DFT results

The band of the O-H stretch of hydrogen-bonded OH bonded to two Hf (the lower in wavenumber of 2 such; one mode per cell) at the reacting site after the step O-H* + Si(nPr)Cl3 → O-Si(nPr)Cl2* + HCl on hydroxylated m-HfO₂(-111) surface (OH coverage: 2.3 nm⁻² terminal, 2.3 nm⁻² bridging) (1.3 nm² cell) was studied in r2SCAN+rVV10 (remark: the product may have lower forms), where its average length of the stretching bonds equals 0.989 Å, its longitudinal Cartesian force constant between the bonded atoms equals 37.0 eV/Å² and its length of the H···O hydrogen bond equals 1.79 Å. The band of the Si-N stretch of NH2 bonded to Si (2 modes per cell) at the reacting site after the step N-H* + SiPh(OMe)3 → N-SiPh(OMe)2* + MeOH on β-Si₃N₄(0001) with NH₂ and NH coverages of 6.0 and 6.0 nm⁻² (1.5 nm² cell) was studied in rev-vdW-DF2 (remark: the product may have lower forms), where its average length of the stretching bonds equals 1.739 Å.